Computed values

Si (Fd-3m), cleavage through a sheet of C on Si sites in the (111) plane, 1.95 C per nm² or 1 per 4 primitive cells of the plane, neutral cell, cut between atomic planes 2.36 Å apart; DFT-r2SCAN (remark: not checked against measurements); change in the rigid work of separation per C atom (from the pure crystal's): 0.34 eV; peak traction (in rigid separation): 23.6 GPa; relative change in the peak traction (from the pure crystal's): 6.1 %
Ru (P63/mmc, #194), decohesion at a (0001) layer of interstitial carbon atoms, 3.95 C per nm² or 1 per 4 primitive cells of the plane, neutral cell, cut between atomic planes 2.13 Å apart; DFT-r2SCAN (remark: not checked against measurements); change in the rigid work of separation per C atom (from the pure crystal's): -0.77 eV; peak traction (in rigid separation): 40.4 GPa; relative change in the peak traction (from the pure crystal's): 2.0 %